DFT results

SrMgF4 (Cmc21, #36), scandium substituting for magnesium; r2SCAN with HSE06 band edges; ZPL (h⁺ capture at q = 0) 8.05 eV; Franck–Condon relaxation energy on hole trapping by the 0 charge state 2.08 eV; mean phonon energy ħω for hole capture at q = 0 42 meV; Huang–Rhys factor S (lower bound, hole capture, q = 0) 49.6; ΔE_b (classical, nonradiative hole capture, q = 0) 4.29 eV; luminescence peak if a centre of charge 0 captures a hole radiatively 5.97 eV
zincblende BP(110) surface (F-43m, #216), outermost layer BP, subsurface BP, from the bulk band edges; HSE06 hybrid DFT; E_vac − E_VBM 5.99 eV
MoRu3 (P63/mmc), (10-10) surface, ending in 2 Ru over MoRu; r2SCAN meta-GGA; surface energy σ 2.73 J m⁻²
SrLaGaO4 (I4mm, #107), iron substituting for gallium; HSE06 hybrid DFT; transition level ε(2+/1+) measured from the VBM 0.86 eV; transition level ε(2+/1+) measured down from the CBM 3.92 eV; transition level ε(1+/0) measured from the VBM 1.24 eV; transition level ε(1+/0) measured down from the CBM 3.55 eV; transition level ε(0/1−) measured from the VBM 3.57 eV; transition level ε(0/1−) measured down from the CBM 1.21 eV